Calculated properties

| Crystal | Symmetry | Theory | Stokes shift of Ce³⁺ [eV] |
|---|---|---|---|
| BaGdCl5 | C2/c, no. 15 | r2SCAN+U ΔSCF | 0.14 |
| Ca2AlF7 | Pnma, no. 62 | r2SCAN+U ΔSCF | 0.15 |
| BaSiN2 | Cmce | r2SCAN+U ΔSCF | 0.73 |